[HSE06] baddeleyite (zirconia), titanium replacing zirconium next to silicon replacing zirconium, charge +1, spin 1/2, about C1 symmetry, nucleus: Zr with 7 O at 2.04 to 2.27 Å, 2.24 Å from the atom with the most spin (remark: a lower, rearranged state exists; the isotropic part is numerically unsure by about 3 MHz; the isotropic part lacks core polarization): smallest-magnitude principal value of the ⁹¹Zr hyperfine tensor = 5.58 MHz, ⁹¹Zr hyperfine interaction tensor eigenvalue of second-largest magnitude = 6.04 MHz, largest-magnitude principal value of the ⁹¹Zr hyperfine tensor = 6.69 MHz